Simulation summary

Formula; Symmetry; Case; Functional; Result
TaW3Mo2; Amm2; +4.5% shear strain between [100] and [001]; DFT-PBEsol; "density of states within about 0.2 eV of the Fermi level 0.445 states/eV per atom; energy relative to the unstrained cell 12.89 meV/atom; shear stress 5.758 GPa"
Al2CoNi2Ti; Amm2; uniaxial strain ∥ [010]: +0.8%; MACE-MPA-0 (machine-learned potential); volume 12.6 Å³/atom
C6Nb5; P63/mcm; at the lattice parameters of Nb5N6; DFT-PBE; density of states within about 0.4 eV of the Fermi level 0.388 states/eV per atom
O3SbTl; R-3; at the lattice parameters of KSbO3; DFT-r2SCAN; electron effective mass 0.93 m_e